Calculated properties

WCo5 (P-62m), Ta replacing W (TaW), 1/6 substitution
functional: r2SCAN
density of states within about 0.4 eV of the Fermi level: 0.969 states/eV per atom
spin polarisation near the Fermi level: -37.49 %
net spin moment of the cell: 38.42 μB
largest spin moment on one atom: 1.571 μB

MgZrRh (Pnma), Cu substituting for Rh, 1 in 8
functional: r2SCAN+rVV10
density of states within about 0.4 eV of the Fermi level: 0.578 states/eV per atom

V2CrMn (P4/mmm), Mo replacing Mn (Mo_{Mn}), 1/8 substitution
functional: HSE06
density of states within about 0.4 eV of the Fermi level: 0.503 states/eV per atom

Fe3Si (Fm-3m), Zr replacing Fe (ZrFe) (next to 4 Fe and 4 Si), 1/24 substitution
functional: HSE06
density of states within about 0.4 eV of the Fermi level: 0.321 states/eV per atom
spin polarisation near the Fermi level: -19.78 %
net spin moment of the cell: 58.15 μB
largest spin moment on one atom: 3.190 μB

MoGeO4 (I4_1md), neutral vacant Ge site (VGe), periodic cell with 24 atoms
functional: HSE06
density of states within about 0.4 eV of the Fermi level: 0.005 states/eV per atom
net spin moment of the cell: 4 μB
largest spin moment on one atom: 1.229 μB

HfTa2AlC2 (P6_3/mmc)
functional: r2SCAN
density of states within about 0.4 eV of the Fermi level: 0.266 states/eV per atom

NbPt12Al3 (P4/mmm), neutral Pt-on-Al antisite defect (PtAl) (site 2 of 2), periodic cell with 32 atoms
functional: v2-sregTM
density of states within about 0.4 eV of the Fermi level: 0.605 states/eV per atom

YZrZn4 (F-43m), neutral vacant Zr site (VZr), periodic cell with 24 atoms
functional: HSE06
density of states within about 0.4 eV of the Fermi level: 0.656 states/eV per atom

rock-salt InP (Fm-3m)
functional: r2SCAN+rVV10
density of states within about 0.4 eV of the Fermi level: 0.468 states/eV per atom

Pt4GeSi (P4/mmm), neutral Pt-on-Ge antisite, 24-atom cell
functional: HSE06
density of states within about 0.4 eV of the Fermi level: 0.297 states/eV per atom

LaInAl (P31m), Ge replacing In (GeIn), 1/9 substitution
functional: HSE06
density of states within about 0.4 eV of the Fermi level: 0.467 states/eV per atom

HfZrMoZn (P4mm), neutral Zr-on-Zn antisite defect (ZrZn), periodic cell with 32 atoms
functional: r2SCAN+SOC
density of states within about 0.4 eV of the Fermi level: 0.814 states/eV per atom

HfRhP (P31m), neutral vacant P site (VP) (next to 3 Hf and 6 Rh), periodic cell with 27 atoms
functional: r2SCAN+SOC
density of states within about 0.4 eV of the Fermi level: 0.428 states/eV per atom

fluorite-type PtAl2, vanadium replacing Pt, 1/8 substitution
functional: PBEsol
density of states within about 0.4 eV of the Fermi level: 0.505 states/eV per atom
spin polarisation near the Fermi level: -3.33 %
net spin moment of the cell: 1.31 μB
largest spin moment on one atom: 0.953 μB

BaPt2Al2 (P4/nmm)
functional: r2SCAN
density of states within about 0.4 eV of the Fermi level: 0.530 states/eV per atom

calcite-type TiBO3 (R-3c), Mn substituting for Ti, 1 in 8
functional: OFR2
density of states within about 0.4 eV of the Fermi level: 0.269 states/eV per atom
spin polarisation near the Fermi level: 98.91 %
net spin moment of the cell: 11 μB
largest spin moment on one atom: 4.463 μB